Simulation summary

Task: estimate the LDA result for GeO2 (space group I41/amd) (remark: doubtful: it includes the strain energy of another functional's geometry).
Answer: energy difference ΔE with respect to the P21/c phase -79.16 meV per atom

Task: estimate the r2SCAN-L result for TaNO (space group I41md).
Answer: energy difference ΔE with respect to the P21/c phase 72.98 meV per atom